First-principles data

1. Au2CaGeSe2Te2 [C2], on the lattice of Au2CaSiSe2Te2: HISS+SOC theoretical band gap E_g 0.38 eV
2. ordered TaAs0.4P0.6 [P-6m2, No. 187]: HSE theoretical band gap E_g 0.00 eV
3. AuBS2 [P21]: SCAN0 theoretical band gap E_g 2.34 eV
4. CsKS [P42/mmc, No. 131], on the lattice of CsRbS: HSE theoretical band gap E_g 2.54 eV